Simulation summary

* Ag2ScGaSe4 (space group I-4): r²SCAN and r²SCAN+rVV10 refractive index for light polarized perpendicular to the c axis 2.639, n_c 2.628
* LaIrAs (space group I41md): PBEsol with spin–orbit coupling Drude plasma frequency in the a direction 3.0 eV, ω_p (E ∥ c) 2.7 eV
* BaRu2Ge2 (space group #70), holes: r²SCAN with spin–orbit coupling (remark: The undoped crystal's own electrons and holes change the coefficient by 10 μV/K or more up to 10²¹ per cm³ at 300 K, up to 10²¹ at 600 K and up to 10²¹ at 900 K, and the second set's often at heavier doping and lower temperature too. Those values hang on the overlap, and on giving electrons and holes the same relaxation time. HSE06 gives these bands no gap) maximum PF/τ at 300 K 8.4 ×10¹⁰ W/(m K² s), maximum PF/τ at 600 K 12 ×10¹⁰ W/(m K² s), maximum PF/τ at 900 K 9.5 ×10¹⁰ W/(m K² s)
* BaAg2GeTe3S (space group #1): r²SCAN with spin–orbit coupling (remark: The undoped crystal's own electrons and holes change the coefficient by 10 μV/K or more up to 10¹⁹ per cm³ at 600 K and up to 10¹⁹ at 900 K, and the second set's often at heavier doping and lower temperature too. Those values, of which some even have their sign reversed, hang on the gap, and on giving electrons and holes the same relaxation time. r2SCAN usually makes a gap too narrow. HSE06 gives these bands a gap of 0.65 eV) Seebeck coefficient S of the undoped material in its most conductive direction at 300 K 36 μV/K, Seebeck coefficient S of the undoped material in its most conductive direction at 600 K 20 μV/K, Seebeck coefficient S of the undoped material in its most conductive direction at 900 K 9 μV/K, undoped Seebeck coefficient along the second-best conducting direction at 300 K -42 μV/K, undoped Seebeck coefficient along the second-best conducting direction at 600 K -21 μV/K, undoped Seebeck coefficient along the second-best conducting direction at 900 K -23 μV/K
* C10H8AgN3O2 (space group #13), holes: HSE06 with spin–orbit coupling maximum PF/τ at 300 K 15 ×10¹⁰ W/(m K² s), maximum PF/τ at 600 K 25 ×10¹⁰ W/(m K² s), maximum PF/τ at 900 K 32 ×10¹⁰ W/(m K² s)
* monoclinic TiO: r²SCAN+U percent expansion of the a axis for 1% volume expansion 0.33, percentage b-axis strain at 1% volumetric strain 0.31, Δc/c_0 in percent at a ΔV/V_0 of 1% 0.38
* Sb2Se3 (space group #43): HSE06 with spin–orbit coupling σ_c/τ (undoped, 300 K) 0.00016 ×10¹⁸ per Ω m s, σ_c/τ (undoped, 600 K) 0.022 ×10¹⁸ per Ω m s, σ_c/τ (undoped, 900 K) 0.16 ×10¹⁸ per Ω m s
* MgFeCr4O8 (space group #8), at 600 K: r²SCAN+U cubic-to-harmonic force ratio in percent at classical thermal displacements 21, percent of heat-carrying phonon scattering due to four-phonon processes 15, tunnelling contribution as a percentage of thermal conductivity 5
* half-Heusler ScPtSb: r2SCAN meta-GGA mean longitudinal optical phonon energy 24 meV
* BaFe2(PO4)2 (space group #1), at 300 K: r²SCAN+U phonon frequency at 50% of cumulative κ_lat (grain size 100 nm) 81 cm⁻¹, phonon frequency at 90% of cumulative κ_lat (grain size 100 nm) 279 cm⁻¹
* Cd4TeSe2S (space group #121), holes: HSE06 with spin–orbit coupling maximum PF/τ at 300 K 6.5 ×10¹⁰ W/(m K² s), maximum PF/τ at 600 K 20 ×10¹⁰ W/(m K² s), maximum PF/τ at 900 K 36 ×10¹⁰ W/(m K² s)
* CH5ClNO3PZn (space group #14): r²SCAN+rVV10 and r²SCAN strongest infrared line wavenumber 3112 cm⁻¹, intensity of the strongest IR band 859 km/mol, ΣI_IR 6242 km/mol, ω_LO,max 3394 cm⁻¹